DFT results

r2SCAN+U gives Bi2CuFeO6 (P21/c) a volume per atom of 11.7 A^3/atom.
r²SCAN gives TbNi2Ge2 (I4/mmm) a ρ_calc of 8.80 g/cm³, an energy relative to competing phases of -44 meV atom⁻¹ and a density of states at the Fermi level of 0.61 per eV per atom.
r²SCAN gives Co₂Ga₃Mn (P4/mmm) a ρ_calc of 8.52 g/cm³, an energy relative to competing phases of 51 meV atom⁻¹, an E_coh of 3.71 eV atom⁻¹ and a density of states at the Fermi level of 0.44 per eV per atom.
r²SCAN predicts that Ge₃Ti₂Zr₃ (P6₃/mcm) has a compression modulus of 134 GPa.
r²SCAN predicts that a (011̄2) slab of AlGeO₂ (R3̄m) has a WF of 4.13 eV.
r²SCAN predicts that NiRu (P4/mmm) has a ρ_calc of 11.01 g/cm³, an energy relative to competing phases of 189 meV atom⁻¹, an E_coh of 5.29 eV atom⁻¹ and a density of states at the Fermi level of 1.15 per eV per atom.
r²SCAN predicts that a (0001) slab of Ba₂IrNi (R3m) has a γ_surf of 0.22 J m⁻².
r2SCAN+rVV10 gives Br₃GdI₃K₃ (R3) a ρ_calc of 3.58 g/cm³, an energy relative to competing phases of 60 meV atom⁻¹ and an E_coh of 3.41 eV atom⁻¹.
r2SCAN+U predicts that Ga₃O₆V (Ia3̄) has a volume per atom of 10.1 A^3/atom.
r²SCAN predicts that Ag₃I₆MnO₁₈ (P1̄) has a formation energy of -0.46 eV atom⁻¹.
r²SCAN predicts that a V_Mg× center in half-Heusler MgPtSb (F4̄3m) (at the Mg-rich extreme) has a formation energy E_f of 2.36 eV.
r²SCAN predicts that Nb4Al2C (Fd-3m) has a net spin moment of 0.00 μB per atom.
r²SCAN predicts that Na4GaTiSi2O8(PO4) (Cc) has a ρ_calc of 3.35 g/cm³, an energy relative to competing phases of 40 meV atom⁻¹ and an E_coh of 5.42 eV atom⁻¹.
r2SCAN, against HSE06's band edges predicts that interstitial H in In3GaO6 (Ia-3) has a defect formation energy of the +1 hydrogen interstitial at the valence band edge with respect to gaseous H₂ of -1.76 eV.
HSE predicts that Li3GaSiO5 (Pna21) has a calculated smallest direct gap of 5.89 eV.
HSE06+D3 predicts that Be₂CuGaTe₄ (I4̄2m) has a volume per atom of 23.7 A^3/atom.
r²SCAN gives LaSn (Cmcm) (spin-restricted) a ρ_calc of 6.62 g/cm³, an E_coh of 4.52 eV atom⁻¹ and a density of states at the Fermi level of 0.724 per eV per atom.
r²SCAN gives a (110) slab of B2 MnNi a DFT-r2SCAN adsorption energy of atomic oxygen of -0.77 eV, a DFT-r2SCAN adsorption energy of atomic carbon of 2.19 eV and an E_ads(C) − E_ads(O) (r2SCAN) of 2.96 eV.
r²SCAN gives a Bᵢ center in HfNZr₃ (Pmn2₁) a binding energy (BE) of one additional B atom of 0.75 eV, a volume occupied by a single inserted B atom of 8.3 Å3 and a change in the cell's net magnetic moment due to a single boron interstitial of 0.00 Bohr magnetons.
r²SCAN gives AuHf₁₅Ir₁₆La₈ (P4̄m2) a shear modulus of 26 GPa and a Young's modulus of elasticity of 73 GPa.
r2SCAN+D4 predicts that Si₂Te (Cmcm) (face: (1 0 0)) has an A({100})/A_total from the Wulff construction of 0.0 %.
r2SCANh predicts that Ca7SnGe16O40 (Cm) has a net spin moment of 0.00 μB per atom.
r²SCAN gives the (310) surface of Cd2TiO4 (Fd-3m) (remark: perhaps lowered by a distortion) a γ_surf of 1.00 J m⁻².
r2SCAN+rVV10 predicts that CuGaSeS (I212121) has a formation energy of -0.63 eV atom⁻¹.
r2SCAN+rVV10 predicts that a (010) slab of Al₄S₇Zn (Pmn2₁) has an ionisation energy of 6.54 eV.
r2SCAN+rVV10 gives cesium chlorochromate (Pnma) a ρ_calc of 3.61 g/cm³, an energy relative to competing phases of -5 meV atom⁻¹ and an E_coh of 4.33 eV atom⁻¹.
r²SCAN predicts that B₄CoMn₃ (Pm) has a degree of elongation of the equilibrium particle shape of 1.06, an equilibrium crystal shape (ECS) flatness of 1.09, a Wulff area fraction of the main facet family of 36 %, a weighted surface energy of the Wulff shape of 2.36 J m⁻², a formation energy of a 5 nm nanoparticle of -0.227 eV atom⁻¹ and an ECS sphericity of 0.92.
r²SCAN predicts that a (010) slab of CuGaSeTe (Cc) has a γ_surf of 0.38 J m⁻².
r2SCANh gives Al₃Ga₂₈LaO₄₈ (P1) a volume per atom of 10.5 A^3/atom.
r²SCAN predicts that Ni₅Pd₂ (Ibam) has a calculated VBM–CBM gap of 0.00 eV.
r2SCAN (on a learned potential's structures, which DFT didn't relax again where its forces were small, with any size correction from that potential's own relaxations) gives Gd2S3-type Y2O3 (Pnma) a 3D percolation barrier for vacancy-mediated O migration of 1.62 eV.
r²SCAN predicts that MoTa₂Ti (Immm) has a volume per atom of 17.1 A^3/atom.